DFT results

| Compound | Space group | System | Method | Remark | Result |
|---|---|---|---|---|---|
| Sr2Rh3PtGa4 | P-4m2 | substitutional Sn on the Ga site (Sn_Ga) (site 2 of 3), 1 in 16 | r²SCAN | - | a 4.324 Å; c lattice constant 10.30 Å; average distance from the dopant site to its 4 nearest neighbors 2.632 Å; volumetric strain based on volume per atom 0.944 % |
| Pt4Cu3Al3 | P3m1 | neutral Pt vacancy (V_Pt) (next to 4 Al and 4 Cu), 30-atom cell, from the pure elements | r2SCAN+SOC | - | formation enthalpy 1.90 eV |
| MgRh2 | P63/mmc | - | PET-OMAD-S (machine-learned potential) | - | atomic volume 15.5 Å³ per atom |
| Ta3MoVSe10 | R3m | neutral Mo-on-Se antisite (site 9 of 10), 45-atom cell, from the pure elements | r2SCAN+rVV10 | - | formation enthalpy 3.98 eV |
| Ta3VCr7Al | P3m1 | neutral Ta vacancy (Vac_Ta) (next to 1 Al, 12 Cr and 3 Ta), 36-atom cell, from the pure elements | HSE06 | doubtful: it includes the strain energy of another functional's geometry | formation enthalpy 5.79 eV |
| RuNi2Cu | P-6m2 | - | r²SCAN | - | a 2.575 Å; c lattice constant 8.109 Å |
| Hf2Se3Te | C2/m | neutral interstitial O atom (O_i), 24-atom cell | r2SCAN+D3(BJ) | - | largest atomic shift in the host crystal 0.951 Å |
| Sc2Pd3Al | P-3m1 | neutral Sc antisite on the Pd site (Sc_Pd) (next to 3 Al, 6 Pd and 5 Sc), 48-atom cell | r2SCAN+SOC | - | density of states within about 0.4 eV of the Fermi energy 0.565 states/eV per atom |
| Mn2Fe3Ni2 | C2/m | - | PET-OMat-S (machine-learned potential) | not the ground state | shear modulus (VRH average) 68.54 GPa; modulus of elasticity (Hill average) 159.8 GPa; Poisson's ratio (Hill) 0.166; polycrystalline P-wave velocity 4.518 km s⁻¹; transverse wave speed c_T in a polycrystalline solid 2.859 km s⁻¹; θ_D^el 418.9 K |
| V2Pd | P4/nmm | - | r2SCAN+D3(BJ) | - | density of states within about 0.2 eV of the Fermi energy 0.871 states/eV per atom |
| TiAl3-type VPd3 | - | (100)-oriented surface, 7.6 Å film | BLYP | not the ground state | density of states within about 0.2 eV of the Fermi energy 1.239 states/eV per atom; spin polarization ratio near the Fermi energy 57.25 %; largest atomic spin magnetic moment 1.933 Bohr magnetons |
| Ir4Co | I4/m | (110) surface, 8.4 Å film | HSE06 | - | net spin moment 0.51 μB per atom |
| TiMoC | I41md | (110)-oriented surface, 7.5 Å film | r²SCAN | - | mean nearest-neighbour (NN) spacing 2.038 Å; slab thickness d between the centres of the outermost atoms 5.953 Å; shortest interatomic distance 1.968 Å |
| TlSbSe2 | P1 | substitutional S on the Se site (S_Se) (site 2 of 4), 1 in 24 | HSE06 | - | substitutional energy 0.06 eV |
| BaPd4B | Pnma | (001)-oriented surface, 6.0 Å film | PBEsol | - | workfunction 3.01 eV |
| Y4N2STe2 | C2/m | (010)-oriented surface, 7.9 Å film | PBEsol | - | conduction band minimum below the vacuum level 3.02 eV |
| Sc2HfCu | P4/mmm | (110) surface, 8.9 Å film | WC | - | density of states within about 0.2 eV of the Fermi energy 1.188 states/eV per atom |
| BaCaMgAu2 | I-4m2 | - | r²SCAN | - | density of states within about 0.4 eV of the Fermi energy 0.595 states/eV per atom |
| MnZnFe4O8 | F-43m | Pt substituting for Fe, 1 in 8 | r²SCAN | doubtful: the average over energy may be far from the value at the Fermi level itself, and can even change the other way | density of states within about 0.4 eV of the Fermi energy 0.268 states/eV per atom; spin polarization ratio near the Fermi energy -75.83 % |
| Cr3Ni5 | Cmmm | substitutional Cu on the Ni site (Cu_Ni) (site 1 of 3), 1 in 20 | r²SCAN | doubtful | substitutional energy 0.19 eV |
| AlGaSn2Te2 | P2/m | - | HSE06+D3(BJ) | - | enthalpy of mixing ΔH_mix from the R-3m end members GaSnTe and AlSnTe -1.928 meV atom⁻¹ |
| Hf5TaC2 | P3m1 | neutral O interstitial, 32-atom cell, from the pure elements | r2SCAN+D3(BJ)-ATM | - | formation enthalpy -6.31 eV |
| Mg2SiO4 (dimagnesium silicate) | Fd-3m | substitutional Sb on the Mg site (Sb_Mg), 1 in 16 | r2SCAN+rVV10 | - | M_tot per cell 1 Bohr magnetons; largest atomic spin magnetic moment 0.188 Bohr magnetons |
| Ba6In4O10TeSe | I4/mmm | - | PBEsol | doubtful: the gap is so narrow that the bands may be crossed or inverted | computed energy band gap 0.06 eV |